Q: What does r2SCAN give for L12 Pd$_{3}$Ti [Pm-3m]?
A: The root-mean-square displacement of Ti along one axis at 0 K is 0.046 Å and the root-mean-square displacement of Pd along one axis at 0 K is 0.035 Å.

Task: estimate the r2SCAN result for Th(AsO4)F [C2/m].
Answer: root-mean-square displacement of Th along one axis at 0 K 0.028 Å, root-mean-square displacement of As along one axis at 0 K 0.034 Å, root-mean-square displacement of O along one axis at 0 K 0.064 Å and root-mean-square displacement of F along one axis at 0 K 0.072 Å

Q: What does r2SCAN give for indium sulphide [I4$_{1}$/amd]?
A: The root-mean-square displacement of In along one axis at 0 K is 0.042 Å and the root-mean-square displacement of S along one axis at 0 K is 0.052 Å.

Q: What does r2SCAN+rVV10 give for PaS$_{2}$I [Pmmn]?
A: The root-mean-square displacement of Pa along one axis at 0 K is 0.030 Å, the root-mean-square displacement of S along one axis at 0 K is 0.051 Å and the root-mean-square displacement of I along one axis at 0 K is 0.046 Å.